Calculated properties

Compound, Space group, System, Method, Relative energy vs. the P31m ordering with 67% heteroatomic pairs [meV/atom]
In₃AlGa₂P₃Sb₃, #157, "P31m configuration, 33% heteroatomic pairs", DFT (r2SCAN), -0.255